| Crystal | Symmetry | Case | Functional | Remark | Result | expt. |
|---|---|---|---|---|---|---|
| ordered In0.5Al0.5N | Cm | - | HSE06 hybrid DFT | - | computed widest gap near the Fermi level 1.894 eV; computed gap between filled and empty levels 1.894 eV | In0.5Al0.5N (alloy, wurtzite, P63mc): optical gap = 2.56 eV (film, sputtered on sapphire, degenerate n-type 10^20-10^21 cm-3, Burstein-Moss shifted) |
| ordered Ga0.4Al0.6P | Imm2 | - | HSE06@PBE | - | computed widest gap near the Fermi level 2.293 eV; computed gap between filled and empty levels 2.293 eV | - |
| In5GaN6 | P3m1 | neutral nitrogen vacancy defect (Vac(N)) (site 3 of 6), simulation box of 36 atoms | DFT-LDA | - | computed widest gap near the Fermi level 0.413 eV; computed gap between filled and empty levels 0.000 eV | - |
| Mg2CdZnO4 | P3m1 | neutral Zn vacancy, 32-atom cell | HSE06 hybrid DFT | - | computed widest gap near the Fermi level 1.525 eV; computed gap between filled and empty levels 0.151 eV; net spin moment of the cell 2 μB; largest spin moment on one atom 0.456 μB | - |
| ordered Sn0.5Si0.5O2 | Cmmm | oxygen-site nitrogen (N(O)) (3-fold site), 1 in every 16 substituted | HSE06 hybrid DFT | doubtful | computed widest gap near the Fermi level 2.609 eV | - |
| ordered Ge1.5Si1.5N4 | P-6 | nitrogen-site sulfur (S(N)) (next to 3 Si), 1 in every 16 substituted | r2SCAN meta-GGA | - | computed widest gap near the Fermi level 3.025 eV; computed gap between filled and empty levels 0.000 eV | - |
| trigonal SbI3 | - | - | r²SCAN+D4 | - | computed widest gap near the Fermi level 2.282 eV; computed gap between filled and empty levels 2.282 eV | band gap = 2.2 eV |
| ordered W0.5Mo0.5O3 | P4mm | neutral tungsten vacancy defect (Vac(W)), simulation box of 32 atoms | r2SCAN meta-GGA | doubtful: the cell's symmetry or starting geometry may have kept it from a lower structure | computed widest gap near the Fermi level 1.197 eV; computed gap between filled and empty levels 0.057 eV | - |
| zhangpeishanite (BaFCl) | - | chlorine-site tellurium (Te(Cl)), 1 in every 8 substituted | HSEsol | - | computed widest gap near the Fermi level 3.477 eV; computed gap between filled and empty levels 1.280 eV; net spin moment of the cell 1 μB; largest spin moment on one atom 0.468 μB | - |
| Mg2AlNbO6 | R3 | neutral O vacancy (site 2 of 2), 40-atom cell | DFT (PBEsol) | - | computed widest gap near the Fermi level 2.699 eV; computed gap between filled and empty levels 0.829 eV | - |
| Na2Zn2O3 | P4_32_12 | oxygen-site nitrogen (N(O)) (4-fold site), 1 in every 12 substituted | HSE06@PBE | - | computed widest gap near the Fermi level 2.076 eV; computed gap between filled and empty levels 2.076 eV; net spin moment of the cell 1 μB | - |
| WMoS3Se | - | molybdenum-site scandium (Sc(Mo)) in a sheet, 16.7% Sc doping | GFN1-xTB (tight binding) | doubtful | computed widest gap near the Fermi level 0.480 eV | - |